Computed values

formula	case	method	remark	result
TiF3 adsorbed on the (131) surface of C54-phase TiSi2 with mixed Si/Ti termination (lattice parameters a < b < c)	-	optB88-vdW//rev-vdW-DF2	the same calculation in rev-vdW-DF2 missed its lab check on binding energies	free energy of adsorption with harmonic vibrational contributions at 200 °C and 10 Pa -2.58 eV; free energy of adsorption with harmonic vibrational contributions at 300 °C and 10 Pa -2.31 eV; free energy of adsorption with harmonic vibrational contributions at 400 °C and 10 Pa -2.04 eV
amorphous InGaZnO4 surface model (OH coverage = 6.9 nm⁻²)	band of the skeletal bend at Si bonded to four O (mixed with the skeletal bend at O bonded to C and Si; rock of CH3 bonded to C; the higher in wavenumber of 2 such; one mode per cell) at the reacting site after the step O-H* + Si(OEt)4 → O-Si(OEt)3* + EtOH, 1.2 nm² surface cell	r2SCAN+rVV10	one small patch, and a learned potential made the glass; the product may have lower forms	band composition (share of the assigned motion) 49 %